[GGA-PBEsol] Ru2NbCN2 (space group Pm), on the lattice of Ta2NbCN2: ⟨dNN⟩ = 1.973 Å, d_avg (Ru site to first-shell neighbours) = 2.144 Å
[GGA-PBE] Na2 O2 Pt1 (space group Immm), -2.4% biaxial strain in the (001) plane: effective mass of electrons = 0.84 m_0
[PBE+U] Gd3 Ge1 Rh1 Si1 (space group Pnma): net spin moment = 3.64 μ_B/atom
[GGA-PBEsol] Hg2P3Cl (space group C2/c), -0.8% uniaxial strain along [100]: calculated band gap Eg = 1.02 eV
[r2SCAN+rVV10] Pd1 Te4 Ti1 (space group P2/m): calculated band gap Eg = 0.00 eV
[r²SCAN] SrPbTi2O6 (space group P4/mmm), +1.2% biaxial strain in the (001) plane: E_strained − E_unstrained = 3.860 meV per atom, avg. in-plane stress (+ = tension) = 4.174 GPa
[CHGNet 0.3.0 (machine-learned potential)] Cu2 Ga1 In1 Se4 (space group I-4), +3% biaxial strain in the (100) plane: volume = 24.1 Å³ per atom
[MACE-MPA-0 (machine-learned potential)] W2Nb3 (space group Fmmm), +2% biaxial strain in the (001) plane: E_strained − E_unstrained = 11.99 meV per atom, avg. in-plane stress (+ = tension) = 5.148 GPa
[LDA] Si4C3Ge (space group Amm2), +2% uniaxial strain along [001]: density of electronic states g(E) within roughly 0.2 eV on either side of the Fermi level = 0.113 states/eV per atom, E_strained − E_unstrained = 3.141 meV per atom, axial stress under uniaxial loading (tensile positive) = 4.413 GPa
[GGA-PBEsol] C2 Ge1 Si4 Sn1 (space group Pm): cell parameter a = 6.023 Å, unit-cell edge length b = 3.352 Å, lattice constant c = 6.378 Å, mass per unit volume = 4.225 g cm⁻³, ⟨dNN⟩ = 1.965 Å, lattice angle β of the conventional cell = 90.13 degrees
[PET-MAD-S 1.6 (machine-learned potential)] F6 I1 K2 Pb1 (space group Fm-3m): ΔEf = -2.08 eV/atom
[GGA-PBEsol] Co4 Ir2 Ta1 W1 (space group Amm2) (remark: doubtful): net spin moment = 0.06 μ_B/atom